Simulation summary

With r²SCAN, we obtain for the (021) surface of BaZnO2 (Cmcm) a r2SCAN energy change on adsorption of H2 without dissociation of -0.14 eV.
Calculations on the (101) surface of MoO2 (Pnma) with r²SCAN yield a r2SCAN energy change on adsorption of H2 without dissociation of -0.38 eV.
Calculations on the (010) surface of K2SnO3 (Pnma) with r²SCAN yield a r2SCAN energy change on adsorption of H2 without dissociation of -0.12 eV.
With r²SCAN, we obtain for the (010) surface plane of cerium monosilicide (CeSi) (Cmcm) a r2SCAN energy change on adsorption of H2 without dissociation of -0.18 eV.
With r²SCAN, we obtain for IrN3F3(011) surface (P2_12_12_1) a r2SCAN energy change on adsorption of H2 without dissociation of -1.33 eV.
Calculations on Y4Sb3O(110) surface (P4/nmm) with r²SCAN yield a r2SCAN energy change on adsorption of H2 without dissociation of -0.16 eV.
With r²SCAN, we obtain for the (010) surface of NbGaSi (Fdd2) a r2SCAN energy change on adsorption of H2 without dissociation of -0.46 eV.
Calculations on Y5SiSe4(001) surface (I4/m) with r²SCAN yield a r2SCAN energy change on adsorption of H2 without dissociation of -0.21 eV.
With r²SCAN, we obtain for ScAl13As14(12-38) surface (R3) a r2SCAN energy change on adsorption of H2 without dissociation of -0.24 eV.
Calculations on Ni7Cu5(0001) surface (P6_3) with r²SCAN yield a r2SCAN energy change on adsorption of H2 without dissociation of -0.48 eV.
With r²SCAN, we obtain for Chevrel-phase NdMo6S8(11-20) surface a r2SCAN energy change on adsorption of H2 without dissociation of -0.35 eV.
Calculations on PdPtB(110) surface (P2_12_12_1) with r²SCAN yield a r2SCAN energy change on adsorption of H2 without dissociation of -0.59 eV.